With RPBE, we obtain for Na/Co(0001) (single adatom) a nearest-neighbour distance to Co at the preferred adsorption site of 2.90 Å, a height above the topmost atom of the clean surface at the most stable adsorption site of 2.57 Å, a QTAIM (Bader) charge at the minimum-energy site of 0.78 e and an absolute Hirshfeld spin moment of the adatom at its most stable site of 0.06 Bohr magnetons.